| crystal | space group | theory | G_VRH [GPa] | Young's modulus (Voigt–Reuss–Hill average) [GPa] | stiffness matrix element C11 [GPa] | stiffness matrix element C12 [GPa] | stiffness matrix element C44 [GPa] | Poisson's ratio (Voigt–Reuss–Hill average) |
|---|---|---|---|---|---|---|---|---|
| Sc3GaC | Pm-3m, no. 221 | GGA-PBEsol | 91.46 | 214.1 | 249.5 | 37.52 | 82.87 | 0.170 |